Computed values

- the bcc Mo(001) / 6.7 O atoms per nm² / bcc Mo(001) junction, listed from the bottom up, close-packed rows parallel: r2SCAN (remark: an idealized interface) Bader charge transfer per unit area, O (positive when the O donates electrons) -7.7 e/nm²
- hcp Ru(0001) / 15.9 O atoms per nm² / fcc Rh(111) junction, bottom-to-top order, ≤0.3% strain, close-packed directions aligned: r2SCAN (remark: an idealized interface) Bader charge transfer per unit area, O (positive when the O donates electrons) -14.2 e/nm²
- the bcc Mo(110) / 28.3 O atoms per nm² / bcc W(110) junction, listed from the bottom up, strained by up to 0.3%, close-packed rows parallel: r2SCAN (remark: an idealized interface) Bader charge transfer per unit area, O (positive when the O donates electrons) -31.8 e/nm²